Simulation summary

[r2SCAN-D4/SMD//B3LYP-D4] silicon–hydrogen bond cleavage in SiH3-H by HF under aqueous conditions, 3 further explicit waters, etchant at 1 mol/L, associative path (remark: this method missed its lab check): Gibbs energy of the reactant complex relative to the separated reactants (25 °C) = 24.6 kJ/mol, Gibbs energy of the intermediate relative to the separated reactants (adduct, 25 °C) = 76.7 kJ/mol, Gibbs energy of the product complex relative to the separated reactants (25 °C) = -42.1 kJ/mol
[ωB97M-V/C-PCM//B3LYP-D4] HF-mediated Sn–O bond scission in aqueous Sn(OH)3-OSn(OH)2CH3 (a molecular model of a tin-oxo photoresist), 3 further explicit waters, etchant at 1 mol/L, a path on which the metal first binds the new group (remark: this method missed its lab check; includes the metal's uptake of water; the metal may hold too few waters; forms with a further bridge, which can be much lower, were left out): Gibbs energy of the reactant complex relative to the separated reactants (25 °C) = -12.0 kJ/mol, Gibbs energy of the first transition state relative to the separated reactants (Sn-F forms, 25 °C) = -4.3 kJ/mol, Gibbs energy of the first intermediate relative to the separated reactants (with the bond whole and a new group other than water on the metal, 25 °C) = -75.5 kJ/mol, Gibbs energy of the second transition state relative to the separated reactants (H transfer, 25 °C) = -33.5 kJ/mol, Gibbs energy of the second intermediate relative to the separated reactants (with the bond whole and a new group other than water on the metal, 25 °C) = -84.0 kJ/mol, Gibbs energy of the product complex relative to the separated reactants (25 °C) = -41.8 kJ/mol
[ωB97M-V/C-PCM//B3LYP-D4] H3PO4-mediated aqueous Si–N bond hydrolysis in the Si(OSiH3)3-NHSiH3 cluster model of SiO_xN_y, 3 further explicit waters, etchant at 1 mol/L, associative path (remark: this method missed its lab check): Gibbs energy of the reactant complex relative to the separated reactants (25 °C) = 35.3 kJ/mol, Gibbs energy of the first transition state relative to the separated reactants (Si-O forms, 25 °C) = 67.8 kJ/mol, Gibbs energy of the first intermediate relative to the separated reactants (adduct, 25 °C) = 56.0 kJ/mol, Gibbs energy of the second transition state relative to the separated reactants (H transfer, 25 °C) = 60.1 kJ/mol, Gibbs energy of the second intermediate relative to the separated reactants (adduct, 25 °C) = 24.5 kJ/mol, Gibbs energy of the third transition state relative to the separated reactants (Si-N breaks, 25 °C) = 30.2 kJ/mol
[ωB97M-V/C-PCM//B3LYP-D4] the aqueous cleavage of the Si-N bond of Si(NH2)2F-NHSiH3 (a cluster model of silicon nitride) by H2F3⁻, 3 further explicit waters, etchant at 1 mol/L, associative path (remark: this method missed its lab check): Gibbs energy of the reactant complex relative to the separated reactants (25 °C) = 30.6 kJ/mol, Gibbs energy of the first transition state relative to the separated reactants (Si-F forms, 25 °C) = 50.3 kJ/mol, Gibbs energy of the first intermediate relative to the separated reactants (adduct, 25 °C) = -28.6 kJ/mol, Gibbs energy of the second transition state relative to the separated reactants (H transfer, 25 °C) = -2.5 kJ/mol, Gibbs energy of the second intermediate relative to the separated reactants (adduct, 25 °C) = -27.3 kJ/mol, Gibbs energy of the third transition state relative to the separated reactants (Si-O forms, 25 °C) = 1.2 kJ/mol
[PBE0-D3(BJ)/SMD//B3LYP-D4] aqueous cleavage of the Si-O bond of Si(OH)3-OSiH3 (a cluster model of SiO2) by water (helped by NH4⁺), 3 further explicit waters, etchant at 1 mol/L, associative path (remark: this method missed its lab check): Gibbs energy of the reactant complex relative to the separated reactants (25 °C) = 13.2 kJ/mol, Gibbs energy of the first intermediate relative to the separated reactants (adduct, 25 °C) = 80.5 kJ/mol, Gibbs energy of the second intermediate relative to the separated reactants (adduct, 25 °C) = 80.9 kJ/mol, Gibbs energy of the product complex relative to the separated reactants (25 °C) = 29.6 kJ/mol
[ωB97M-V/SMD//B3LYP-D4] the aqueous cleavage of the Si-O bond of Si(OSiH3)2(OH)-OSiH3 (a cluster model of SiO2) by water (helped by ethylenediamine), 3 further explicit waters, etchant at 1 mol/L, associative path (remark: this method missed its lab check): Gibbs energy of the reactant complex relative to the separated reactants (25 °C) = 1.8 kJ/mol, Gibbs energy of the first transition state relative to the separated reactants (Si-O forms and H transfer, 25 °C) = 48.1 kJ/mol, Gibbs energy of the first intermediate relative to the separated reactants (adduct, 25 °C) = 38.6 kJ/mol, Gibbs energy of the second intermediate relative to the separated reactants (adduct, 25 °C) = 15.2 kJ/mol, Gibbs energy of the third transition state relative to the separated reactants (Si-O breaks, 25 °C) = 46.3 kJ/mol, Gibbs energy of the product complex relative to the separated reactants (25 °C) = 7.4 kJ/mol
[PBE0-D3(BJ)/SMD//B3LYP-D4] the aqueous cleavage of the Si-O bond of Si(OH)2F-OSi(OH)3 (a cluster model of SiO2) by H2PO4⁻, 3 further explicit waters, etchant at 1 mol/L, associative path (remark: this method missed its lab check): Gibbs energy of the reactant complex relative to the separated reactants (25 °C) = -26.9 kJ/mol, Gibbs energy of the first transition state relative to the separated reactants (Si-O forms, 25 °C) = 9.1 kJ/mol, Gibbs energy of the intermediate relative to the separated reactants (adduct, 25 °C) = 0.1 kJ/mol, Gibbs energy of the second transition state relative to the separated reactants (Si-O breaks and H transfer, 25 °C) = 29.2 kJ/mol, Gibbs energy of the product complex relative to the separated reactants (25 °C) = -4.9 kJ/mol
[ωB97M-V/SMD//B3LYP-D4] Si–Si bond rupture in aqueous medium with F⁻ as the etching species (silicon represented by the cluster SiH(OH)2–SiH3), 3 further explicit waters, etchant at 1 mol/L, associative path (remark: this method missed its lab check): Gibbs energy of the reactant complex relative to the separated reactants (25 °C) = 14.9 kJ/mol, Gibbs energy of the first transition state relative to the separated reactants (Si-F forms, 25 °C) = 33.7 kJ/mol, Gibbs energy of the intermediate relative to the separated reactants (adduct, 25 °C) = 27.9 kJ/mol, Gibbs energy of the second transition state relative to the separated reactants (Si-Si breaks and H transfer, 25 °C) = 41.2 kJ/mol, Gibbs energy of the product complex relative to the separated reactants (25 °C) = -90.5 kJ/mol
[r2SCAN-D4/SMD//B3LYP-D4] the aqueous cleavage of the Ge-H bond of GeH(GeH3)F-H (a cluster model of germanium) by OH⁻, 3 further explicit waters, etchant at 1 mol/L, associative path (remark: this method missed its lab check): Gibbs energy of the reactant complex relative to the separated reactants (25 °C) = 30.8 kJ/mol, Gibbs energy of the first intermediate relative to the separated reactants (adduct, 25 °C) = -2.2 kJ/mol, Gibbs energy of the second intermediate relative to the separated reactants (with the bond broken and a new group on the center, 25 °C) = 80.0 kJ/mol, Gibbs energy of the product complex relative to the separated reactants (25 °C) = -26.6 kJ/mol
[PBE0-D3(BJ)/SMD//B3LYP-D4] NH3-aided reaction of liquid water with Si(SiH3)3-F (a cluster model of silicon after a halogen etch) that breaks the Si-F bond, 3 further explicit waters, etchant at 1 mol/L, associative path (remark: this method missed its lab check): Gibbs energy of the reactant complex relative to the separated reactants (25 °C) = 22.1 kJ/mol, Gibbs energy of the first transition state relative to the separated reactants (Si-O forms and H transfer, 25 °C) = 24.8 kJ/mol, Gibbs energy of the intermediate relative to the separated reactants (adduct, 25 °C) = 24.3 kJ/mol, Gibbs energy of the second transition state relative to the separated reactants (Si-F breaks, 25 °C) = 35.3 kJ/mol, Gibbs energy of the product complex relative to the separated reactants (25 °C) = -7.4 kJ/mol
[LC-ωPBE-D3(BJ)/SMD//B3LYP-D4] aqueous cleavage of the Al-O bond of [Al(OH)(H2O)4-OH2]²⁺ by water, 3 further explicit waters, in pure water, water exchange (remark: this method missed its lab check; continuum solvation is poor at so high a charge): Gibbs energy of the reactant complex relative to the separated reactants (25 °C) = -19.8 kJ/mol, Gibbs energy of the transition state relative to the separated reactants (Al-O breaks, 25 °C) = 12.9 kJ/mol, Gibbs energy of the product complex relative to the separated reactants (25 °C) = -21.3 kJ/mol
[ωB97M-V/C-PCM//B3LYP-D4] Ta–N bond cleavage in TaO(OH)2-NHTaO(OH)2 (a cluster model of an oxidized tantalum nitride surface) by HF2⁻ in aqueous solution, 3 further explicit waters, etchant at 1 mol/L, a path on which the metal first binds the new group (remark: this method missed its lab check; includes the metal's uptake of water; the metal may hold too few waters; forms with a further bridge, which can be much lower, were left out): Gibbs energy of the reactant complex relative to the separated reactants (25 °C) = -128.9 kJ/mol, Gibbs energy of the first transition state relative to the separated reactants (Ta-F forms and H transfer, 25 °C) = -82.2 kJ/mol, Gibbs energy of the intermediate relative to the separated reactants (with the bond whole and a new group other than water on the metal, 25 °C) = -194.0 kJ/mol, Gibbs energy of the second transition state relative to the separated reactants (Ta-N breaks and H transfer, 25 °C) = -136.3 kJ/mol, Gibbs energy of the product complex relative to the separated reactants (25 °C) = -237.6 kJ/mol
[r2SCAN-D4/SMD//B3LYP-D4] water attack on Si(OH)3-F with Si–F bond rupture in aqueous media, 3 further explicit waters, in pure water, associative path (remark: this method missed its lab check): Gibbs energy of the reactant complex relative to the separated reactants (25 °C) = 1.6 kJ/mol, Gibbs energy of the first transition state relative to the separated reactants (Si-O forms and 2 H transfers, 25 °C) = 45.3 kJ/mol, Gibbs energy of the intermediate relative to the separated reactants (adduct, 25 °C) = 34.3 kJ/mol, Gibbs energy of the second transition state relative to the separated reactants (Si-F breaks, 25 °C) = 66.4 kJ/mol, Gibbs energy of the product complex relative to the separated reactants (25 °C) = 18.5 kJ/mol
[LC-ωPBE-D3(BJ)/SMD//B3LYP-D4] aqueous cleavage of the Si-O bond of Si(CH=CH2)(OH)2-OSiH3 (a cluster model of a low-k film or a silane's monolayer) by HF, 3 further explicit waters, etchant at 1 mol/L, associative path (remark: this method missed its lab check): Gibbs energy of the reactant complex relative to the separated reactants (25 °C) = 19.5 kJ/mol, Gibbs energy of the first transition state relative to the separated reactants (Si-F forms and 2 H transfers, 25 °C) = 54.4 kJ/mol, Gibbs energy of the first intermediate relative to the separated reactants (adduct, 25 °C) = 49.5 kJ/mol, Gibbs energy of the second intermediate relative to the separated reactants (adduct, 25 °C) = 45.5 kJ/mol, Gibbs energy of the product complex relative to the separated reactants (25 °C) = 15.4 kJ/mol
[PBE0-D3(BJ)/SMD//B3LYP-D4] Si-Si bond cleavage in SiH(SiH3)(OH)-SiH3 (a cluster model of silicon) by OH⁻ in aqueous solution, 3 further explicit waters, etchant at 1 mol/L, associative path (remark: this method missed its lab check): Gibbs energy of the reactant complex relative to the separated reactants (25 °C) = -15.8 kJ/mol, Gibbs energy of the first transition state relative to the separated reactants (Si-O forms, 25 °C) = 39.9 kJ/mol, Gibbs energy of the first intermediate relative to the separated reactants (adduct, 25 °C) = 20.9 kJ/mol, Gibbs energy of the second transition state relative to the separated reactants (Si-Si breaks, 25 °C) = 23.5 kJ/mol, Gibbs energy of the second intermediate relative to the separated reactants (with the bond broken and a new group on the center, 25 °C) = -0.2 kJ/mol, Gibbs energy of the third transition state relative to the separated reactants (H transfer, 25 °C) = 1.4 kJ/mol
[PBE0-D3(BJ)/SMD//B3LYP-D4] the aqueous cleavage of the Si-O bond of Si(OSiH3)(OH)F-OSiH3 (a cluster model of SiO2) by acid hydrolysis with H3O⁺, 3 further explicit waters, etchant at 1 mol/L, associative path (remark: this method missed its lab check; probably too high, as the hydronium must stay beside the bond): Gibbs energy of the reactant complex relative to the separated reactants (25 °C) = 34.2 kJ/mol, Gibbs energy of the first transition state relative to the separated reactants (Si-O forms, 25 °C) = 67.5 kJ/mol, Gibbs energy of the first intermediate relative to the separated reactants (adduct, 25 °C) = 69.0 kJ/mol, Gibbs energy of the second transition state relative to the separated reactants (2 H transfers, 25 °C) = 80.8 kJ/mol, Gibbs energy of the second intermediate relative to the separated reactants (adduct, 25 °C) = 78.4 kJ/mol, Gibbs energy of the third transition state relative to the separated reactants (Si-O breaks, 25 °C) = 81.1 kJ/mol